First-principles data

gaseous S(NMe2)2, name: bis(dimethylamido)sulfur by binary-encounter-Bethe (BEB) theory on G0W0 levels//ωB97X-D3(BJ) (remark: not checked against measurements) → electron energy at the peak of the ionization cross section 72 eV
NiAl (nickel monoaluminide) [Pm-3m, #221], vacancy-assisted niobium migration, on the Al sublattice, in a pair with one Al vacancy by optB86b-vdW on r2SCAN geometries (remark: the same calculation in r2SCAN missed its lab check; an upper bound) → activation energy of diffusion at a fixed vacancy concentration 1.55 eV
adsorbed PH3 on bare Au(111), molecular adsorption, coverage 0.86 nm⁻² by r2SCAN+rVV10 (remark: the real surface's reconstruction is left out) → net Bader charge on the adsorbate 0.35 e, work function change on adsorption -0.83 eV
Cu(CH3C(O)CHC(CH2)O)(P(CH3)3) adsorbed on Al/Cu-terminated η2-CuAl(001) (axes b < c < a) by rev-vdW-DF2 (remark: a bond is so stretched that an adsorbate may be little more than its pieces) → net Bader charge on the adsorbate -1.84 e, work function change on adsorption (one adsorbate per 1.48 nm²) -0.95 eV, highest harmonic wavenumber of the adsorbate 3093 cm-1
SiH3SiH2SiH2 adsorbed on Si-terminated PtSi(011) (axes b < a < c) carrying 5.1 preadsorbed F per nm², surface cell area 1.58 nm² by RPBE//rev-vdW-DF2 (remark: the same calculation in rev-vdW-DF2 missed its lab check on clean surfaces) → formation energy (against SiH4(g) and H2(g)) 0.71 eV, change in adsorption energy from the clean surface (positive if weaker) 0.98 eV
gallium-doped ZrO2 in the polar Pca2_1 phase, Ga on 6.25% of cation sites with compensating V_O on 1.56% of O sites, epitaxial constraint: polar phase (001), biaxial strain -1%, orientation of lowest energy for this phase, 1 SQS, Zr30Ga2O63 by r2SCAN (remark: not checked against measurements) → shortest edge of the pseudocubic cell 5.011 Å, middle edge of the pseudocubic cell 5.121 Å, longest edge of the pseudocubic cell 5.228 Å
gas-phase ligand exchange Ni(CH2CHCH2)Cp + In(CH3)3 → Ni(CH3)Cp + In(CH2CHCH2)(CH3)2 by PW6B95-D3(BJ)//ωB97X-D3(BJ) (remark: not checked against measurements) → reaction enthalpy at 298 K 103.8 kJ/mol
reaction SiBr* → Br* + Si* on Si-terminated ZrSi2(021) (axes c < a < b) by optB88-vdW//rev-vdW-DF2 (remark: the same calculation in rev-vdW-DF2 missed its lab check) → activation barrier from the adsorbed reactant 0.44 eV